Calculated properties

| formula | symmetry | method | remark | alloy formation enthalpy from the Cmcm parent compounds LaSn and LaGe [meV atom⁻¹] |
|---|---|---|---|---|
| ordered LaSn$_{0.5}$Ge$_{0.5}$ | No. 6 | LAK | doubtful: it includes the strain energy of another functional's geometry | 23.18 |